Simulation summary

Crystal, Case, Functional, Remark, E_seg relative to a substitutional site in bulk CoSi2 (negative if bound) [eV]
Cu_Co substitutional defect at the Σ11 (113) symmetric [1-10]-tilt grain boundary in fluorite CoSi2, "segregation site: most open Co, boundary area per solute atom = 0.94 nm²", r2SCAN meta-GGA, not checked against measurements, 0.15